Calculations on gaseous NEt2 (name: diethylaminyl radical) with binary-encounter-Bethe (BEB) theory on G0W0 levels//ωB97X-D3(BJ) (remark: not checked against measurements) yield a total electron-impact ionization cross section at 70 eV of 14.0 Å², a total electron-impact ionization cross section at 100 eV of 13.6 Å², a total electron-impact ionization cross section at 200 eV of 10.8 Å², a total electron-impact ionization cross section at 500 eV of 6.32 Å² and a total electron-impact ionization cross section at 1000 eV of 3.83 Å².
With binary-encounter-Bethe (BEB) theory on G0W0 levels//ωB97X-D3(BJ), we obtain for gaseous Ge(SiH3)2 (name: bis(silyl)germanium) (remark: not checked against measurements) a total electron-impact ionization cross section at 70 eV of 13.9 Å², a total electron-impact ionization cross section at 100 eV of 12.6 Å², a total electron-impact ionization cross section at 200 eV of 9.00 Å², a total electron-impact ionization cross section at 500 eV of 4.87 Å² and a total electron-impact ionization cross section at 1000 eV of 2.86 Å².
With binary-encounter-Bethe (BEB) theory on G0W0 levels//ωB97X-D3(BJ), we obtain for gaseous ZnCpEt (name: (cyclopentadienyl)(ethyl)zinc) (remark: not checked against measurements) a total electron-impact ionization cross section at 70 eV of 20.9 Å², a total electron-impact ionization cross section at 100 eV of 20.5 Å², a total electron-impact ionization cross section at 200 eV of 16.7 Å², a total electron-impact ionization cross section at 500 eV of 10.2 Å² and a total electron-impact ionization cross section at 1000 eV of 6.33 Å².
With binary-encounter-Bethe (BEB) theory on Hartree-Fock orbitals with an ωB97M-V threshold, we obtain for gaseous Sc(tBu)Cl2 (name: (tert-butyl)dichloroscandium) (remark: not checked against measurements) a total electron-impact ionization cross section at 70 eV of 20.0 Å², a total electron-impact ionization cross section at 100 eV of 19.3 Å², a total electron-impact ionization cross section at 200 eV of 15.2 Å², a total electron-impact ionization cross section at 500 eV of 8.86 Å² and a total electron-impact ionization cross section at 1000 eV of 5.35 Å².
Calculations on gaseous Te(tBu)F (name: (tert-butyl)fluorotellurium) with binary-encounter-Bethe (BEB) theory on G0W0 levels//ωB97X-D3(BJ) (remark: not checked against measurements) yield a total electron-impact ionization cross section at 70 eV of 17.7 Å², a total electron-impact ionization cross section at 100 eV of 17.1 Å², a total electron-impact ionization cross section at 200 eV of 13.5 Å², a total electron-impact ionization cross section at 500 eV of 7.87 Å² and a total electron-impact ionization cross section at 1000 eV of 4.76 Å².
With binary-encounter-Bethe (BEB) theory on G0W0 levels//ωB97X-D3(BJ), we obtain for gaseous Mg(SH)2 (name: bis(sulfanyl)magnesium) (remark: not checked against measurements) a total electron-impact ionization cross section at 70 eV of 11.6 Å², a total electron-impact ionization cross section at 100 eV of 10.6 Å², a total electron-impact ionization cross section at 200 eV of 7.71 Å², a total electron-impact ionization cross section at 500 eV of 4.22 Å² and a total electron-impact ionization cross section at 1000 eV of 2.48 Å².
With binary-encounter-Bethe (BEB) theory on G0W0 levels//ωB97X-D3(BJ), we obtain for gaseous SbBr2 (name: antimony dibromide) (remark: not checked against measurements) a total electron-impact ionization cross section at 70 eV of 13.4 Å², a total electron-impact ionization cross section at 100 eV of 12.3 Å², a total electron-impact ionization cross section at 200 eV of 8.94 Å², a total electron-impact ionization cross section at 500 eV of 4.89 Å² and a total electron-impact ionization cross section at 1000 eV of 2.88 Å².
With binary-encounter-Bethe (BEB) theory on G0W0 levels//ωB97X-D3(BJ), we obtain for gaseous Ru(O)H (name: hydridooxoruthenium) (remark: not checked against measurements) a total electron-impact ionization cross section at 70 eV of 8.21 Å², a total electron-impact ionization cross section at 100 eV of 8.12 Å², a total electron-impact ionization cross section at 200 eV of 6.71 Å², a total electron-impact ionization cross section at 500 eV of 4.09 Å² and a total electron-impact ionization cross section at 1000 eV of 2.52 Å².